Calculated properties

Within DFT-HSE06, NaBaAsO4 (space group P3m1) is found to have a calculated band gap Eg of 5.59 eV.

Within r²SCAN+U, Li6NiO4 (space group Pmmn) is found to have an electron density-of-states effective mass of 7.0 m_e, an effective conduction band density of states (300 K) of 4.6e+20 cm⁻³, an E(next same-spin CB) − E(lowest CB) of 0.05 eV, a hole effective mass mh* of 5.5 m_e, a hole DOS mass mdh of 12 m_e and an effective density of states at the valence band edge at 300 K of 1e+21 cm⁻³.

MgVPd4 (space group P4/mmm) was studied in DFT-r2SCAN, where its net magnetic moment μ equals 0.00 μB/atom.

Within DFT-r2SCAN, Yb6NpO12 (space group R-3) is found to have an electron band mass of 23.00 m_e.

AgSn4Te5 (space group I4/mmm) was studied in r²SCAN+rVV10, where its bulk modulus K equals 49 GPa.

Within r²SCAN+rVV10, BaSbTe2F (space group P4/nmm) is found to have an E_form of -1.73 eV/atom.

Y2HfP3 (space group I4/mmm) was studied in DFT-r2SCAN, where its average volume per atom equals 20.9 Å^3/atom.

Within r²SCAN+U, MgMnGaO4 (space group P4122) is found to have an electron band mass of 3.10 m_e.

SrNi2Ga2 (space group Fddd) was studied in DFT-r2SCAN, where its unscreened plasma energy of the conduction electrons equals 3.38 eV, its lowest of the three principal unscreened plasma energies equals 3.02 eV, its lowest-energy plasmon equals 12.94 eV, its plasmonic figure of merit −ε′/ε″ at 633 nm equals 0.53, its solar absorptance of an opaque sample equals 39 % and its luminous transmittance T_lum for a 10 nm thin film equals 40 %.

Within r²SCAN shifted to the HSE06 gap, RaFeIO6 (space group P312) is found to have a refractive index at 589 nm (E ⊥ c) of 1.91 and a c-axis refractive index at 589 nm of 1.83.

Within DFT-r2SCAN, Y2Cu2Zn (space group P4/mbm) is found to have an average volume per atom of 20.0 Å^3/atom.

Within r²SCAN+U+rVV10, Rb2LiCoBr6 (space group P-3m1) is found to have a net magnetic moment μ of 0.00 μB/atom.

Ti4MoBi2 (space group I4/mcm) was studied in DFT-r2SCAN, where its average volume per atom equals 20.9 Å^3/atom.

SrPd6Sb4 (space group P-6m2) was studied in DFT-r2SCAN, where its C11 equals 150 GPa, its C12 equals 105 GPa, its C13 equals 85.9 GPa, its C33 equals 158 GPa and its C44 equals 31.0 GPa.

Cs2AgF4 (space group Cmce) was studied in DFT-r2SCAN, where its Cs 5p orbital occupancy per atom equals 5.9, its mean energy of the filled cesium 5p states measured from the valence band edge equals -6.86 eV, its Ag 4d orbital occupancy per atom equals 9.3, its mean energy of the filled silver 4d states measured from the valence band edge equals -2.87 eV, its F 2p orbital occupancy per atom equals 5.7 and its mean energy of the filled fluorine 2p states measured from the valence band edge equals -3.09 eV.

C30H30N4O8 (space group P-1) was studied in r²SCAN+rVV10 shifted to the HSE06 gap, where its n(589 nm) at 26° from the a axis equals 1.56, its refractive index for 589 nm light polarised at an angle of 37° to the b-axis equals 1.95 and its refractive index at 589 nm at 42° to the c axis equals 2.14.